Compound  Symmetry  Case  Functional  Remark  Surface energy [J/m²]
Cl2Cs2F4Rh  I4/mmm, #139  (100)-oriented surface, 6.9 Å thick layer  WC  doubtful: it includes the strain energy of another functional's geometry  0.17
Al3NiRu2  P4/mmm, #123  (101)-oriented surface, 8.4 Å thick layer  hybrid DFT (HSE06)  doubtful: it includes the strain energy of another functional's geometry  2.71
TeZr2  C2/m, #12  (100)-oriented surface, 7.6 Å thick layer  DFT (PBEsol)  -  0.90
Mg3V2O8 (magnesium orthovanadate)  R-3m, #166  (0001)-oriented surface, 9.1 Å thick layer  DFT (r2SCAN)  -  1.73
GaO2Pd  R-3m, #166  (10-10)-oriented surface, 8.4 Å thick layer  hybrid DFT (HSE06)  doubtful: it includes the strain energy of another functional's geometry  1.91
Mo5Nb6Ru  Immm, #71  (001)-oriented surface, 20.3 Å thick layer  MACE-MPA-0 (machine-learned potential)  -  2.60
Ni3Ta2  P4/nmm, #129  (110)-oriented surface, 4.4 Å thick layer  DFT (PBEsol)  -  2.39
BaSiSe3  C2/m  (001) surface, 21.3 Å film  DFT (LDA)  doubtful: it includes the strain energy of another functional's geometry  0.21
Hf3Ni2Si4  C2/m, #12  (010)-oriented surface, 7.8 Å thick layer  SevenNet-l3i5 (machine-learned potential)  -  1.65
TaNi2Al  Fm-3m  (110) surface, 10.5 Å film  HSEsol+SOC  doubtful: it includes the strain energy of another functional's geometry  2.39
CsTl2NbTe4  I-42m  (100) surface, 8.2 Å film  optB88-vdW  doubtful: it includes the strain energy of another functional's geometry  0.27
ordered Rb0.5K0.5C  Pnma, #62  (010)-oriented surface, 14.3 Å thick layer  hybrid DFT (HSE06)  -  0.25
Mo9Ta2  P-1, #2  (001)-oriented surface, 13.6 Å thick layer  PET-MAD-S 1.6 (machine-learned potential)  -  3.42
Cd5OS4  I-4m2, #119  (100)-oriented surface, 8.1 Å thick layer  DFT (r2SCAN)  doubtful: the cells may differ in a second way, such as a distortion that only some of them made, so their differences needn't come from the stated change  0.48
GeNaP  P63mc, #186  (11-20)-oriented surface, 10.9 Å thick layer  hybrid DFT (HSE06)  -  0.74
GeSSc2  R-3m, #166  (10-10)-oriented surface, 6.4 Å thick layer  DFT (PBEsol)  -  1.60